Computed values

Formula	Space group	System	Theory	Remark	Substitution energy [eV]
tetragonal Sn2InSb3	#139	point defect Se_Sb (next to 1 In and 5 Sn), 1 in 15	DFT (PBEsol)	-	-0.74
hexagonal GaTe	#194	point defect Ta_Te, 1 in 16	MACE-MPA-0+D3(BJ) (machine-learned potential)	-	3.73
tetragonal Al2PtRu	#123	point defect Pd_Pt, 1 in 8	r2SCAN meta-GGA	-	0.43
WTa4Se10	-	point defect Sb_Ta (site 4 of 4) in a sheet, 1 in 8	DFT (PBEsol)	-	3.18
CuAl2O4	I41/amd	Mn substituting for Cu, 1 in 4	r2SCAN meta-GGA	doubtful: it includes the strain energy of another functional's geometry	-3.06
MgYPd2	P4/mmm	Ag substituting for Mg, 1 in 8	PET-OMAD-S (machine-learned potential)	-	0.82
CaTi2O4	Cmcm	Sn substituting for Ti, 1 in 12	r²SCAN+SOC	doubtful: it includes the strain energy of another functional's geometry	5.69
alpha-MoB2	-	point defect Y_Mo, 1 in 8	r2SCAN meta-GGA	-	-1.45
rhombohedral AlIn3Cd2O8	#166	point defect Sn_In, 1 in 6	PET-OMat-S (machine-learned potential)	-	0.27
Mn2Co3Ge	P-3m1	Ga substituting for Ge, 1 in 6	MACE-MPA-0 (machine-learned potential)	-	-0.07
NaAgIn2Te4	I-42m	Ge substituting for In, 1 in 8	DFT (PBEsol)	-	1.09
hexagonal Ti2WC2Si	#194	point defect Bi_Si, 1 in 8	BEEF-vdW	doubtful: it includes the strain energy of another functional's geometry	1.74
orthorhombic In2Ag2Ca	#69	point defect Mg_In (5-fold site), 1 in 12	DFT (PBEsol)	-	0.31
cubic AlHfSr2O6	#225	point defect Zr_Sr, 1 in 8	r²SCAN+D3(BJ)	-	-3.68
La2BiO2	I4/mmm	Hf substituting for Bi, 1 in 5	rev-vdW-DF2	doubtful: it includes the strain energy of another functional's geometry	3.78
rhombohedral MoWTa2O11	#160	point defect Zr_Ta (site 2 of 2), 1 in 4	HSE06 hybrid DFT	doubtful: it includes the strain energy of another functional's geometry	1.73
rhombohedral Hg2SeTe	#160	point defect Cd_Hg (next to 4 Te), 1 in 16	PET-MAD-S 1.6 (machine-learned potential)	-	-0.75
tetragonal Al	#139	point defect In_Al, 1 in 36	HSE06 hybrid DFT	-	0.74
Ag3PS4	Pmn21	Bi substituting for S (site 2 of 3), 1 in 16	DFT-LDA	doubtful: it includes the strain energy of another functional's geometry	2.07
hexagonal YbCsS2	#194	point defect As_S, 1 in 16	r2SCAN meta-GGA	doubtful	2.65
tetragonal MnCo2CSn	#123	point defect Pd_Co, 1 in 12	r2SCAN meta-GGA	doubtful	0.31
chalcopyrite MgGeP2	-	point defect Y_Mg, 1 in 8	r2SCAN meta-GGA	-	0.28
monoclinic TaHfS2Se2	#8	point defect As_Se (next to 3 Ta), 1 in 12	HSE06+D3(BJ)	-	1.14
hexagonal ZnMgSr	#187	point defect Cd_Zn, 1 in 12	PET-MAD-S 1.6 (machine-learned potential)	-	-0.27